{"compound": "CoNiPdPt", "space_group": "No. 119", "method": "r²SCAN", "resistivity–mean free path product along the worst axis [×10⁻¹⁶ Ω m²]": 9.29, "transport spin polarization Pt [%]": 52}
{"compound": "Mg2Ni3Sb", "space_group": "No. 166", "method": "r²SCAN", "resistivity–mean free path product along the worst axis [×10⁻¹⁶ Ω m²]": 19.8}
{"compound": "LaSc4S6", "space_group": "Cmcm", "method": "r²SCAN", "resistivity–mean free path product along the worst axis [×10⁻¹⁶ Ω m²]": 185}
{"compound": "Y2Rh5Sb2", "space_group": "No. 123", "method": "r²SCAN", "resistivity–mean free path product along the worst axis [×10⁻¹⁶ Ω m²]": 21.2}
{"compound": "YIrGe2", "space_group": "No. 71", "method": "r²SCAN", "resistivity–mean free path product along the worst axis [×10⁻¹⁶ Ω m²]": 53.0}
{"compound": "Ca2Au2In3Al", "space_group": "No. 8", "method": "r²SCAN", "resistivity–mean free path product along the worst axis [×10⁻¹⁶ Ω m²]": 28.1}
{"compound": "Zr2Rh3Pd3", "space_group": "No. 47", "method": "r²SCAN", "resistivity–mean free path product along the worst axis [×10⁻¹⁶ Ω m²]": 14.2, "transport spin polarization Pt [%]": -15}
{"compound": "MgGa3Sn", "space_group": "No. 59", "method": "r²SCAN", "resistivity–mean free path product along the worst axis [×10⁻¹⁶ Ω m²]": 11.9}
{"compound": "Sr3RhSn3", "space_group": "No. 12", "method": "r²SCAN", "resistivity–mean free path product along the worst axis [×10⁻¹⁶ Ω m²]": 99.6}
{"compound": "Ba2NiC2", "space_group": "P-3m1", "method": "r²SCAN", "resistivity–mean free path product along the worst axis [×10⁻¹⁶ Ω m²]": 52.5, "transport spin polarization Pt [%]": 4}
{"compound": "hcp europium", "method": "r²SCAN", "resistivity–mean free path product along the worst axis [×10⁻¹⁶ Ω m²]": 46.2}
{"compound": "Fe3Rh2Ir3", "space_group": "No. 47", "method": "r²SCAN", "resistivity–mean free path product along the worst axis [×10⁻¹⁶ Ω m²]": 9.77, "transport spin polarization Pt [%]": 13}